Compound	Space group	Theory	ΔE_mix vs. Cmc21 Na2S3 and Cmc21 Na2Se3 [meV atom⁻¹]
ordered Na2Se0.5S2.5	Cm	vdW-DF-cx	-1.508